{"formula": "aluminium nitride", "case": "missing Al atom next to a Ga-on-Al substitution, charge 0, spin 3/2, about Cs symmetry, nucleus: N with 2 Al at 1.86 Å and 1 Ga at 1.92 Å, 3.44 Å from the atom with the most spin", "xc": "HSE06", "¹⁴N isotropic hyperfine coupling constant [MHz]": 11.8, "¹⁴N dipolar HFCC A_dip (A∥ = A_iso + 2A_dip) [MHz]": 10.7, "¹⁴N nuclear quadrupole coupling constant [MHz]": 4.20, "η_Q": 0.35, "spin density integrated over the atom's Voronoi cell [electrons]": 0.697, "l = 0 projected spin population in the atom's PAW sphere [electrons]": 0.021}